Simulation summary

At the HSEsol level, RbTlSc2Se4 [P-6m2] shows a calculated band gap of 1.73 eV.
According to r2SCAN, VNiSi [Pnma] ((010) in-plane biaxial strain of -1%) has a calculated band gap of 0.00 eV.
At the PBEsol level, CaZn$_3$In [I4mm] shows a calculated band gap of 0.00 eV.
At the rev-vdW-DF2 level, C$_4$Cl$_4$S$_3$ [P$\bar{1}$] (at 3 gigapascals) shows a calculated band gap of 1.60 eV.
According to HSE06, CuCd$_2$GaS$_4$ [I$\bar{4}$2m] (-1.5% strain along [001], no Poisson relaxation) has a calculated band gap of 1.98 eV.
According to HSE06, Al$_7$NP$_6$ [R3m] has a calculated band gap of 1.53 eV.
According to HSE06, Tl$_2$Se [P$\bar{3}$m1] has a calculated band gap of 0.00 eV.
At the HISS level, Hg$_7$In [Fm$\bar{3}$m] shows a calculated band gap of 0.00 eV.
At the HSE06 level, Pt$_5$Ni$_2$ [I4/mmm] shows a calculated band gap of 0.00 eV.
At the r2SCAN+SOC level, VP [I4$_1$md] shows a calculated band gap of 0.00 eV.
At the HLE17 level, Fe$_2$IrAl$_3$ [P4/mmm] shows a calculated band gap of 0.00 eV.
At the HSE06 level, Pb [Pm$\bar{3}$n] shows a calculated band gap of 0.00 eV. Experimentally, Pb (Fm-3m) has a band gap of 0 eV (a metal, no gap).